When a single Co adatom on Cu(111) with Ir in a quarter of its top layer is calculated with r2SCAN+rVV10 (remark: the added element's arrangement is assumed), the shortest adatom–Cu bond length at the saddle point of the hop with the lowest activation energy is 2.32 Å, the adatom height at the transition state of the easiest hop, relative to the clean surface's outermost atom is 1.75 Å, the Bader charge at the saddle point of the lowest-barrier hop is 0.33 e and the size of the adatom's Hirshfeld spin moment at the activated state of the easiest hop is 2.15 μB.
We ran r2SCAN+rVV10 on a single Ru adatom on two layers of pseudomorphic Cu on W(110) (remark: a lower site may have been missed; probably depends on the cell's size; functionals disagree on its spin; the added element's arrangement is assumed) and found that its shortest adatom–Cu bond length at the saddle point of the hop with the lowest activation energy is 2.37 Å, its adatom height at the transition state of the easiest hop, relative to the clean surface's outermost atom is 0.25 Å, its Bader charge at the saddle point of the lowest-barrier hop is -0.12 e and its size of the adatom's Hirshfeld spin moment at the activated state of the easiest hop is 1.67 μB.